| Compound | Symmetry | Case | Method | Work function φ [eV] |
|---|---|---|---|---|
| TaIrAu | Pnma | (100) surface | DFT-r2SCAN | 4.8 |